| crystal | symmetry | system | functional | remark | WF [eV] |
|---|---|---|---|---|---|
| (101)-oriented Ti6C2N surface | P42/mnm, tetragonal | 8.7 Å thick layer | PBEsol | - | 3.40 |
| V2Se | P4/nmm, tetragonal | sheet, 3 layers thick | LDA | - | 4.30 |
| (001)-oriented NiCu8 surface | I4/mmm, tetragonal | 7.1 Å thick layer | HSE06 | - | 4.39 |
| (110)-oriented LaAgInGa surface | F-43m, cubic | 7.5 Å thick layer | r2SCAN+rVV10 | doubtful | 3.74 |
| (10-10)-oriented Ca3RhGa3Ge2 surface | P-62m, hexagonal | 5.9 Å thick layer | HSE06 | - | 3.45 |
| BaMgAu2 | - | (11-20) film, ~14 Å thick, indexed on the ordered crystal's axes, outermost Au replaced by Cu | HSE12 | - | 2.95 |
| (010)-oriented Sr3Al2Si2 surface | Immm, orthorhombic | 11.9 Å thick layer | HSEsol | - | 3.36 |
| (100)-oriented Mg2Pd5Al surface | Pbam, orthorhombic | 8.1 Å thick layer | HISS | - | 4.08 |
| As3Se4 | R-3m, rhombohedral | sheet, 2 layers thick | vdW-DF3-opt1 | - | 4.66 |
| Rh2Pt | I4/mmm | (100) surface, 6.8 Å film | r2SCAN+SOC | - | 4.75 |
| (100)-oriented Ir5Rh4 surface | I4/mmm, tetragonal | 16.1 Å thick layer | r2SCAN | - | 4.68 |
| ScTiIrNi | F-43m | (110) surface, 4.4 Å film | HISS+SOC | - | 3.61 |
| (110)-oriented MgIrRhAl surface | F-43m, cubic | 8.5 Å thick layer | HSE06 | - | 4.42 |
| Hf2Sn3Se10 | C2/m, monoclinic | sheet, layer number N = 1 | optB88-vdW | - | 6.12 |
| In2AlSb3 | Pmmn | (100) surface, 10.0 Å film | WC | - | 4.17 |
| (11-20)-oriented Sc2SbTe surface | R3m, rhombohedral | 6.0 Å thick layer | rev-vdW-DF2 | - | 4.10 |